* trigonal Ta<sub>2</sub>Sn<sub>3</sub>Te<sub>10</sub> in P-3m1, no. 164, +1% biaxial strain in the (0001) plane: r²SCAN+D3(BJ) electronic density of states near the Fermi level (within about 0.4 eV) 0.487 states/eV per atom, energy relative to the unstrained structure 1.620 meV/atom, avg. in-plane stress (+ = tension) 0.914 GPa
* La4Bi3Te in Cmmm: r²SCAN+SOC electronic density of states near the Fermi level (within about 0.4 eV) 0.358 states/eV per atom
* tetragonal Nb<sub>2</sub>Mg in I4/mmm, no. 139: PET-OMAD-S (machine-learned potential) c<sub>44</sub> 45.52 GPa, polycrystalline Poisson's ratio ν (Hill average) 0.346, longitudinal sound velocity v<sub>l</sub> (polycrystalline) 4.546 km/s, transverse elastic wave velocity in the polycrystal 2.208 km/s, θ<sub>D</sub> from elastic constants 277.6 K
* ZnSiN2 in P-6m2: PBEsol+D3(BJ)+SOC computed bandgap 0.00 eV
* monoclinic CsNa<sub>2</sub>TaSe<sub>3</sub>O in Cm, no. 8: DFT (PBEsol) average electron effective mass 1.41 m_0
* tetragonal Zr<sub>6</sub>RuRh in I4/mmm, no. 139, -2.4% biaxial strain in the (001) plane: hybrid DFT (HSE06) computed bandgap 0.00 eV
* Ag4IrPtNi2Al8 in Fmm2: DFT (r2SCAN) D<sub>calc</sub> 7.970 g/cm3, average distance from each atom to its closest neighbor 2.572 angstrom, lattice parameter a 5.578 angstrom, unit cell dimension b 8.579 angstrom, lattice parameter c 20.07 angstrom, Ag-site bond distance averaged over the first neighbor shell 2.917 angstrom
* trigonal CdHgSTe in P3m1, no. 156, +1.5% biaxial strain in the (11-20) plane: DFT (PBEsol) V/N 30.0 Å^3/atom